PET-MAD-S 1.6+D3(BJ) (machine-learned potential) predicts that CsAgF2 (R-3m, rhombohedral) has a heat of formation of -1.9 eV per atom.
LDA predicts that CsMg2Cd2P3 (R-3m, rhombohedral) has a calculated energy band gap of 0.6 eV.
r2SCAN predicts that MgCd3Te4 (P3m1) (+1% uniaxial strain along [1-100]) (remark: without LO-TO splitting) has a highest phonon wavenumber at q = 0 (without LO–TO splitting) of 257 cm-1.
HISS gives ordered HgS0.25Se0.75 (Pm, monoclinic) a mean atomic volume of 28 Å^3/atom.